the metathesis reaction SiF₄ + GeH₄ → SiHF₃ + GeH₃F in the gas phase was studied in transition-state theory with Eckart tunneling on ωB97M-V//ωB97X-D3(BJ) (remark: not checked against measurements), where its log10 k at 100 °C (high-pressure limit, k in cm³ molecule⁻¹ s⁻¹) equals -39.2, its log10 k at 200 °C (high-pressure limit, k in cm³ molecule⁻¹ s⁻¹) equals -33.5, its log10 k at 300 °C (high-pressure limit, k in cm³ molecule⁻¹ s⁻¹) equals -29.7 and its log10 k at 400 °C (high-pressure limit, k in cm³ molecule⁻¹ s⁻¹) equals -27.1.